compound & space group & functional & result \\
\hline
monoclinic Sn5SrTe6 & C2/m, #12 & r2SCAN + spin-orbit coupling & r2SCAN gap with the coupling 0.38 eV \\
RbAgPuS3 & Cmcm & r2SCAN+rVV10 & calculated least direct gap 0.59 eV; calculated band gap with spin-orbit coupling 0.28 eV \\
trigonal Mn2CaAs2 & P-3m1, #164 & DFT (r2SCAN) & gap slope with pressure -44.4 meV/GPa; calculated gap slope with log volume 2.60 eV; calculated least direct gap slope with log volume 2.32 eV; log moment slope with log volume 0.29; hydrostatic bulk modulus 58.5 GPa \\
orthorhombic ZnZr2As & Amm2, #38 & DFT (r2SCAN) & field gradient Vzz (Zn) -3.81 ×10²¹ V/m²; field gradient's asymmetry (Zn) 0.73; quadrupole coupling size (Zn) 11.2 MHz; highest NQR line (Zn) 3.11 MHz; field gradient Vzz (As) -4.59 ×10²¹ V/m²; field gradient's asymmetry (As) 0.38 \\
orthorhombic iodyl disulfate (S2I2O11) & Pna21, #33 & r2SCAN+rVV10 & calculated band gap 3.41 eV \\
monoclinic Ga2In5Sc4 & P2/m, #10 & DFT (r2SCAN) & bulk modulus 73 GPa \\
K2CuMnBr6 & I4/m & r2SCAN+U+rVV10 & quadrupole coupling size (Cu) 48.1 MHz; highest NQR line (Cu) 24.0 MHz; field gradient Vzz (Mn) -3.35 ×10²¹ V/m²; field gradient's asymmetry (Mn) 0.00; quadrupole coupling size (Mn) 26.8 MHz; highest NQR line (Mn) 8.03 MHz \\
Ag4Al5 & P-1 & DFT (r2SCAN) & colour CIELAB (L*) 91; colour CIELAB (a*) 1; colour CIELAB (b*) 3; colour CIELAB (C*) 3 \\
CaPt4Zn8 & I4/mmm & DFT (r2SCAN) & unscreened plasma energy of free electrons 5.88 eV; least unscreened plasma energy over polarisations 4.58 eV; lowest plasmon 13.47 eV; plasmonic quality −ε1/ε2 at 633 nm 1.6; sunlight absorbed by an opaque piece 29 %; daylight through a 10 nm film 47 % \\
tetragonal NbSrBaO4 & I4mm, #107 & DFT (r2SCAN) & formation energy -3.02 eV/atom \\
tetragonal Pt2NiFe & P4/mmm, #123 & DFT (r2SCAN) & volume 13.5 Å³/atom \\
monoclinic C6H7BrO4 & P21, #4 & r2SCAN+rVV10 & nearest neighbours (C–H) 1.09 Å; nearest neighbours (C–O) 1.20 Å; nearest neighbours (C–Br) 2.03 Å \\
tetragonal In2ZnRhBa & P4/mmm, #123 & DFT (r2SCAN) & volume 26.2 Å³/atom \\
GdOF & P4/nmm & DFT (r2SCAN) & field gradient Vzz (Gd) 6.98 ×10²¹ V/m²; field gradient's asymmetry (Gd) 0.00; quadrupole coupling size (Gd) 214 MHz; highest NQR line (Gd) 107 MHz; field gradient Vzz (O) 0.151 ×10²¹ V/m²; field gradient's asymmetry (O) 0.00 \\
monoclinic HfPu2Rb2Se6 & C2/m, #12 & r2SCAN+rVV10 & sizes of spin moments (with spin-orbit coupling, Pu) 4.64 μB; net spin moment (with spin-orbit coupling) 9.72 μB per formula unit \\
monoclinic AgRbSe3 & C2/c, #15 & r2SCAN+rVV10 & volume 29.1 Å³/atom \\